First-principles data

## O-vacancy complex with 2 N in place of 2 neighboring O, near the interface between amorphous Al₂O₃ and the amorphous InGaZnO₄ beneath it, distance from interface 2 into the amorphous InGaZnO₄: 0.7 Å
r2SCAN results
remark: one site in one model; a metastable level in HSE06; the glass itself may hold the carrier; the defect moves or rebonds away from this site; includes a wider rearrangement of the stack; the same calculation in HSE06 missed its lab check
defect level (+2/+1) above E_V of a-InGaZnO₄: 0.67 eV
defect level (+1/0) above E_V of a-InGaZnO₄: 1.25 eV

## oxygen vacancy near the a-SiO₂/a-InGaZnO₄ interface, a-InGaZnO₄ side, 4.3 Å from interface 2, site with 4 Zn nearest neighbors
r2SCAN results
remark: one site in one model; one charge is only metastable; the glass itself may hold the carrier; a nearby site is lower; a lower state of another sort isn't counted; includes a wider rearrangement of the stack; not converged with the cell's size; a lower structure may be missing; the same calculation in HSE06 missed its lab check
defect level (+2/0) above E_V of a-InGaZnO₄: 1.74 eV

## an O vacancy with added F near the interface of amorphous HfO2 on amorphous InGaZnO4, 1.0 Å into the amorphous InGaZnO4 from interface 1
r2SCAN results
remark: one site in one model; one charge is only metastable; includes a wider rearrangement of the stack; the same calculation in HSE06 missed its lab check
defect level (+1/0) above E_V of a-InGaZnO₄: 3.66 eV
defect level (+1/-1) above E_V of a-InGaZnO₄: 2.76 eV